Computed values

amorphous indium gallium zinc oxide with an atomic ratio of In:Ga:Zn = 1:3:6, O atom (bonded to 2 Ga and 1 Zn; 3.94 Å from the defect) at an O vacancy (charge 0; the missing O was bonded to 1 In, 1 Ga and 2 Zn; nearest metals Zn at 1.6 Å, Zn at 1.7 Å, In at 2.2 Å, Ga at 2.4 Å and Zn at 2.8 Å) by DFT (r2SCAN) (remark: not checked against measurements; a learned potential made the glass; with the core hole its sign may differ) -> initial-state O 1s core-level binding energy shift relative to the O average in the defect-free film 0.28 eV, initial-state chemical shift of the O 1s XPS binding energy from the same atom's defect-free value 0.27 eV
amorphous oxide of Ga and Zn in the atomic ratio 2:1, O atom (bonded to 2 Ga and 2 Zn; 2.86 Å from the defect) at interstitial H (charge -1; as H on metal; nearest metals Ga at 1.5 Å, Zn at 2.4 Å, Ga at 2.5 Å, Ga at 2.9 Å and Ga at 3.3 Å) by DFT (r2SCAN) (remark: not checked against measurements; a learned potential made the glass; usually not the lowest form at this charge; without the cell's charged background, about 0.2 eV higher per unit of positive charge; with the core hole its sign may differ) -> initial-state O 1s core-level binding energy shift relative to the O average in the defect-free film -0.26 eV, initial-state chemical shift of the O 1s XPS binding energy from the same atom's defect-free value -0.12 eV
amorphous oxide of In and Zn in the atomic ratio 1:5, O atom (bonded to 2 In and 2 Zn; 3.31 Å from the defect) at interstitial H (charge -1; as a hydroxyl; nearest metals Zn at 2.4 Å, Zn at 2.5 Å, Zn at 2.7 Å, Zn at 2.8 Å and In at 2.8 Å) by DFT (r2SCAN) (remark: not checked against measurements; a learned potential made the glass; it may ionize in a larger cell; metals trap two of the electrons, and in HSE06 such forms are almost never as stable as charge +1; includes a lasting rearrangement of the glass; without the cell's charged background, about 0.2 eV higher per unit of positive charge; with the core hole its sign may differ) -> initial-state O 1s core-level binding energy shift relative to the O average in the defect-free film 0.09 eV, initial-state chemical shift of the O 1s XPS binding energy from the same atom's defect-free value -0.13 eV
amorphous oxide of In and Ga in the atomic ratio 2:1, O atom (bonded to 2 In and 1 Ga; 3.98 Å from the defect) at an O vacancy (charge +2; the missing O was bonded to 2 In and 1 Ga; nearest metals In at 2.0 Å, In at 2.1 Å, Ga at 2.4 Å, In at 2.9 Å and Ga at 3.4 Å) by DFT (r2SCAN) (remark: not checked against measurements; a learned potential made the glass; includes a lasting rearrangement of the glass; without the cell's charged background, about 0.2 eV higher per unit of positive charge; with the core hole its sign may differ) -> initial-state O 1s core-level binding energy shift relative to the O average in the defect-free film -0.35 eV, initial-state chemical shift of the O 1s XPS binding energy from the same atom's defect-free value -0.08 eV
amorphous Ga-Zn oxide (Ga:Zn = 5:1), O atom (bonded to 3 Ga; 2.83 Å from the defect) at an O vacancy (charge 0; the missing O was bonded to 3 Ga and 1 Zn; nearest metals Ga at 1.6 Å, Ga at 1.8 Å, Ga at 2.1 Å, Zn at 2.7 Å and Ga at 3.5 Å) by DFT (r2SCAN) (remark: not checked against measurements; a learned potential made the glass; with the core hole its sign may differ) -> initial-state O 1s core-level binding energy shift relative to the O average in the defect-free film 0.01 eV, initial-state chemical shift of the O 1s XPS binding energy from the same atom's defect-free value 0.03 eV
amorphous oxide of In and Ga in the atomic ratio 1:2, O atom (bonded to 2 In and 1 Ga; 3.42 Å from the defect) at interstitial H (charge +1; as a hydroxyl; nearest metals Ga at 2.3 Å, In at 2.4 Å, In at 2.6 Å, Ga at 2.7 Å and In at 2.9 Å) by DFT (r2SCAN) (remark: not checked against measurements; a learned potential made the glass; without the cell's charged background, about 0.2 eV higher per unit of positive charge; with the core hole its sign may differ) -> initial-state O 1s core-level binding energy shift relative to the O average in the defect-free film -0.75 eV, initial-state chemical shift of the O 1s XPS binding energy from the same atom's defect-free value 0.14 eV
amorphous In-Ga-Zn oxide (In:Ga:Zn = 1:4:1), O atom (bonded to 2 Ga and 1 Zn; to 3 Ga without the defect; 1.68 Å from the defect) at an O vacancy holding one H (charge -1; as H on metal; the missing O was bonded to 2 Ga; nearest metals Ga at 1.9 Å, Ga at 2.3 Å, Zn at 2.6 Å, Ga at 2.9 Å and Zn at 3.0 Å) by DFT (r2SCAN) (remark: not checked against measurements; a learned potential made the glass; metals trap two of the electrons, and in HSE06 such forms are almost never as stable as charge +1; without the cell's charged background, about 0.2 eV higher per unit of positive charge; with the core hole its sign may differ) -> initial-state O 1s core-level binding energy shift relative to the O average in the defect-free film -0.51 eV, initial-state chemical shift of the O 1s XPS binding energy from the same atom's defect-free value -0.85 eV
amorphous oxide of In and Zn in the atomic ratio 2:1, O atom (bonded to 3 In and 1 Zn; 2.97 Å from the defect) at an O vacancy holding one H (charge -1; as H on metal; the missing O was bonded to 4 In; nearest metals In at 1.7 Å, In at 2.4 Å, In at 2.5 Å, In at 2.5 Å and Zn at 2.8 Å) by DFT (r2SCAN) (remark: not checked against measurements; a learned potential made the glass; it may ionize in a larger cell; metals trap two of the electrons, and in HSE06 such forms are almost never as stable as charge +1; includes a lasting rearrangement of the glass; without the cell's charged background, about 0.2 eV higher per unit of positive charge; with the core hole its sign may differ) -> initial-state O 1s core-level binding energy shift relative to the O average in the defect-free film -0.22 eV, initial-state chemical shift of the O 1s XPS binding energy from the same atom's defect-free value 0.01 eV
amorphous oxide of Ga and Zn in the atomic ratio 1:2, O atom (bonded to 2 Ga and 2 Zn; to 2 Ga and 1 Zn without the defect; 3.23 Å from the defect) at an O vacancy holding one H (charge -1; as H on metal; the missing O was bonded to 1 Ga and 3 Zn; nearest metals Ga at 1.8 Å, Zn at 2.1 Å, Zn at 2.2 Å, Zn at 2.8 Å and Zn at 3.2 Å) by DFT (r2SCAN) (remark: not checked against measurements; a learned potential made the glass; metals trap two of the electrons, and in HSE06 such forms are almost never as stable as charge +1; without the cell's charged background, about 0.2 eV higher per unit of positive charge; with the core hole its sign may differ) -> initial-state O 1s core-level binding energy shift relative to the O average in the defect-free film 0.67 eV, initial-state chemical shift of the O 1s XPS binding energy from the same atom's defect-free value 0.69 eV
amorphous indium gallium zinc oxide with an atomic ratio of In:Ga:Zn = 2:1:3, O atom (bonded to 2 In and 1 Ga; 2.42 Å from the defect) at an O vacancy with two H 3.6 and 3.9 Å away (charge +2; as one H on metal and a hydroxyl; the missing O was bonded to 1 In and 3 Zn; the metals nearest to the vacant site are Zn at 1.7 Å, Zn at 2.2 Å, Zn at 2.2 Å, In at 2.5 Å and Zn at 3.0 Å) by DFT (r2SCAN) (remark: not checked against measurements; a learned potential made the glass; without the cell's charged background, about 0.2 eV higher per unit of positive charge; with the core hole its sign may differ) -> initial-state O 1s core-level binding energy shift relative to the O average in the defect-free film -0.02 eV, initial-state chemical shift of the O 1s XPS binding energy from the same atom's defect-free value -0.25 eV
amorphous oxide of In and Zn in the atomic ratio 1:1, interstitial H (charge +1) by DFT (r2SCAN) (remark: not checked against measurements; a learned potential made the glass; without the cell's charged background, about 0.2 eV higher per unit of positive charge; with the core hole its sign may differ; some sites aren't minima in HSE06; some sites include a lasting rearrangement of the glass) -> initial-state O 1s BE shift (avg. over non-OH O within 4 Å of the defect vs. same atoms without it, avg. of 28 sites) 0.07 eV, initial-state O 1s binding energy shift (averaged over non-hydroxyl O within 4 Å of the defect, relative to the same atoms in the defect-free structure, minimum of 28 sites) -0.03 eV, initial-state O 1s core-electron binding energy shift (ΔCEBE) from the same atoms in the defect-free host, averaged over non-hydroxyl O within 4 Å of the defect, maximum of 28 sites sampled 0.21 eV
amorphous In-Ga-Zn oxide (In:Ga:Zn = 3:1:1), O atom (bonded to 2 In, 1 Ga and 1 Zn; 2.86 Å from the defect) at an O vacancy holding two H (charge 0; as two H on metals; the missing O was bonded to 1 In and 2 Ga; nearest metals Ga at 2.0 Å, Ga at 2.2 Å, In at 2.7 Å, In at 3.4 Å and In at 3.6 Å) by DFT (r2SCAN) (remark: not checked against measurements; a learned potential made the glass; with the core hole its sign may differ) -> initial-state O 1s core-level binding energy shift relative to the O average in the defect-free film -0.20 eV, initial-state chemical shift of the O 1s XPS binding energy from the same atom's defect-free value 0.18 eV
amorphous indium gallium zinc oxide with an atomic ratio of In:Ga:Zn = 10:1:1, O atom (bonded to 4 In; 2.72 Å from the defect) at an O vacancy (charge +2; the missing O was bonded to 4 In; nearest metals In at 2.1 Å, In at 2.4 Å, In at 2.4 Å, In at 2.7 Å and In at 3.6 Å) by DFT (r2SCAN) (remark: not checked against measurements; a learned potential made the glass; without the cell's charged background, about 0.2 eV higher per unit of positive charge; with the core hole its sign may differ) -> initial-state O 1s core-level binding energy shift relative to the O average in the defect-free film 0.20 eV, initial-state chemical shift of the O 1s XPS binding energy from the same atom's defect-free value 0.45 eV
amorphous indium gallium zinc oxide with an atomic ratio of In:Ga:Zn = 3:2:1, O atom (bonded to 2 In, 1 Ga and 1 Zn; 3.57 Å from the defect) at an O vacancy holding one H (charge +1; as H on metal; the missing O was bonded to 2 In, 1 Ga and 1 Zn; nearest metals Ga at 1.8 Å, Zn at 2.1 Å, In at 2.2 Å, In at 2.5 Å and In at 3.4 Å) by DFT (r2SCAN) (remark: not checked against measurements; a learned potential made the glass; without the cell's charged background, about 0.2 eV higher per unit of positive charge; with the core hole its sign may differ) -> initial-state O 1s core-level binding energy shift relative to the O average in the defect-free film 0.06 eV, initial-state chemical shift of the O 1s XPS binding energy from the same atom's defect-free value 0.14 eV
am-Ga2O3, O atom (bonded to 3 Ga; 2.45 Å from the defect) (the lower in shift of 2 such) at interstitial H (charge -1; as a hydroxyl; nearest metals Ga at 2.5 Å, Ga at 2.6 Å, Ga at 3.1 Å, Ga at 3.1 Å and Ga at 3.2 Å) by DFT (r2SCAN) (remark: not checked against measurements; a learned potential made the glass; metals trap two of the electrons; includes a lasting rearrangement of the glass; without the cell's charged background, about 0.2 eV higher per unit of positive charge; with the core hole its sign may differ) -> initial-state O 1s core-level binding energy shift relative to the O average in the defect-free film -0.58 eV, initial-state chemical shift of the O 1s XPS binding energy from the same atom's defect-free value -0.44 eV
amorphous oxide of Ga and Zn in the atomic ratio 1:5, O atom (bonded to 1 Ga and 2 Zn; 3.13 Å from the defect) at interstitial H (charge -1; as H on metal; nearest metals Zn at 1.6 Å, Zn at 1.7 Å, Zn at 2.8 Å, Zn at 3.1 Å and Zn at 3.2 Å) by DFT (r2SCAN) (remark: not checked against measurements; a learned potential made the glass; usually not the lowest form at this charge; includes a lasting rearrangement of the glass; without the cell's charged background, about 0.2 eV higher per unit of positive charge; with the core hole its sign may differ) -> initial-state O 1s core-level binding energy shift relative to the O average in the defect-free film -0.41 eV, initial-state chemical shift of the O 1s XPS binding energy from the same atom's defect-free value 0.00 eV
amorphous indium gallium zinc oxide with an atomic ratio of In:Ga:Zn = 2:1:2, O atom (bonded to 1 In, 1 Ga and 2 Zn; 3.04 Å from the defect) at an O vacancy holding one H (charge +1; as H on metal; the missing O was bonded to 2 In and 1 Ga; nearest metals In at 2.0 Å, Ga at 2.0 Å, In at 2.1 Å, Ga at 3.2 Å and Zn at 3.6 Å) by DFT (r2SCAN) (remark: not checked against measurements; a learned potential made the glass; includes a lasting rearrangement of the glass; without the cell's charged background, about 0.2 eV higher per unit of positive charge; with the core hole its sign may differ) -> initial-state O 1s core-level binding energy shift relative to the O average in the defect-free film -0.03 eV, initial-state chemical shift of the O 1s XPS binding energy from the same atom's defect-free value 0.01 eV
amorphous oxide of In and Zn in the atomic ratio 5:1, O atom (bonded to 3 In; 3.25 Å from the defect) at an O vacancy with one H 3.7 Å away (charge -1; as H on metal; the missing O was bonded to 3 In; the metals nearest to the vacant site are In at 1.9 Å, In at 2.0 Å, In at 2.4 Å, In at 2.7 Å and Zn at 4.0 Å) by DFT (r2SCAN) (remark: not checked against measurements; a learned potential made the glass; the structure isn't a minimum in HSE06; it may ionize in a larger cell; metals trap two of the electrons, and in HSE06 such forms are almost never as stable as charge +1; without the cell's charged background, about 0.2 eV higher per unit of positive charge; with the core hole its sign may differ) -> initial-state O 1s core-level binding energy shift relative to the O average in the defect-free film -0.45 eV, initial-state chemical shift of the O 1s XPS binding energy from the same atom's defect-free value 0.05 eV
amorphous oxide of In and Ga in the atomic ratio 1:5, O atom (bonded to 3 Ga; 3.05 Å from the defect) at interstitial H (charge -1; as a hydroxyl; nearest metals Ga at 2.3 Å, Ga at 2.5 Å, Ga at 2.6 Å, Ga at 2.7 Å and Ga at 2.7 Å) by DFT (r2SCAN) (remark: not checked against measurements; a learned potential made the glass; metals trap two of the electrons, and in HSE06 such forms are almost never as stable as charge +1; includes a lasting rearrangement of the glass; without the cell's charged background, about 0.2 eV higher per unit of positive charge; with the core hole its sign may differ) -> initial-state O 1s core-level binding energy shift relative to the O average in the defect-free film 0.13 eV, initial-state chemical shift of the O 1s XPS binding energy from the same atom's defect-free value 0.24 eV
amorphous oxide of In and Ga in the atomic ratio 1:1, O atom (bonded to 1 In and 2 Ga; 3.90 Å from the defect) at an O vacancy holding one H (charge -1; as H on metal; the missing O was bonded to 2 In and 1 Ga; nearest metals Ga at 1.5 Å, In at 1.8 Å, In at 2.3 Å, Ga at 3.0 Å and Ga at 3.3 Å) by DFT (r2SCAN) (remark: not checked against measurements; a learned potential made the glass; it may ionize in a larger cell; metals trap two of the electrons, and in HSE06 such forms are almost never as stable as charge +1; without the cell's charged background, about 0.2 eV higher per unit of positive charge; with the core hole its sign may differ) -> initial-state O 1s core-level binding energy shift relative to the O average in the defect-free film 0.55 eV, initial-state chemical shift of the O 1s XPS binding energy from the same atom's defect-free value 0.24 eV
amorphous oxide of In and Zn in the atomic ratio 1:3, O atom (bonded to 2 In and 1 Zn; 3.09 Å from the defect) at an O vacancy with one H 3.7 Å away (charge -1; as H on metal; the missing O was bonded to 4 Zn; the metals nearest to the vacant site are Zn at 1.3 Å, Zn at 1.7 Å, Zn at 1.7 Å, Zn at 2.8 Å and In at 3.3 Å) by DFT (r2SCAN) (remark: not checked against measurements; a learned potential made the glass; it may ionize in a larger cell; metals trap two of the electrons, and in HSE06 such forms are almost never as stable as charge +1; includes a lasting rearrangement of the glass; without the cell's charged background, about 0.2 eV higher per unit of positive charge; with the core hole its sign may differ) -> initial-state O 1s core-level binding energy shift relative to the O average in the defect-free film -0.19 eV, initial-state chemical shift of the O 1s XPS binding energy from the same atom's defect-free value 0.11 eV
amorphous indium gallium zinc oxide with an atomic ratio of In:Ga:Zn = 1:2:1, O atom (bonded to 2 In, 1 Ga and 1 Zn; 3.49 Å from the defect) at interstitial H (charge -1; as a hydroxyl; nearest metals In at 2.5 Å, Zn at 2.6 Å, In at 2.7 Å, In at 2.7 Å and Zn at 2.8 Å) by DFT (r2SCAN) (remark: not checked against measurements; a learned potential made the glass; it may ionize in a larger cell; metals trap two of the electrons, and in HSE06 such forms are almost never as stable as charge +1; includes a lasting rearrangement of the glass; without the cell's charged background, about 0.2 eV higher per unit of positive charge; with the core hole its sign may differ) -> initial-state O 1s core-level binding energy shift relative to the O average in the defect-free film -0.05 eV, initial-state chemical shift of the O 1s XPS binding energy from the same atom's defect-free value 0.38 eV
amorphous indium gallium zinc oxide with an atomic ratio of In:Ga:Zn = 2:3:1, O atom (bonded to 2 Ga and 1 Zn; 3.13 Å from the defect) at interstitial H (charge -1; as a hydroxyl; nearest metals Zn at 2.3 Å, Ga at 2.5 Å, In at 2.7 Å, In at 3.0 Å and Ga at 3.1 Å) by DFT (r2SCAN) (remark: not checked against measurements; a learned potential made the glass; it may ionize in a larger cell; metals trap two of the electrons, and in HSE06 such forms are almost never as stable as charge +1; includes a lasting rearrangement of the glass; without the cell's charged background, about 0.2 eV higher per unit of positive charge; with the core hole its sign may differ) -> initial-state O 1s core-level binding energy shift relative to the O average in the defect-free film -0.23 eV, initial-state chemical shift of the O 1s XPS binding energy from the same atom's defect-free value -0.06 eV
amorphous In-Ga-Zn oxide (In:Ga:Zn = 5:1:6), O atom (bonded to 3 In and 1 Ga; 3.36 Å from the defect) at an O vacancy holding one H (charge +1; as H on metal; the missing O was bonded to 3 In; nearest metals In at 2.1 Å, In at 2.3 Å, In at 2.5 Å, Zn at 3.4 Å and In at 3.5 Å) by DFT (r2SCAN) (remark: not checked against measurements; a learned potential made the glass; without the cell's charged background, about 0.2 eV higher per unit of positive charge; with the core hole its sign may differ) -> initial-state O 1s core-level binding energy shift relative to the O average in the defect-free film 0.41 eV, initial-state chemical shift of the O 1s XPS binding energy from the same atom's defect-free value 0.01 eV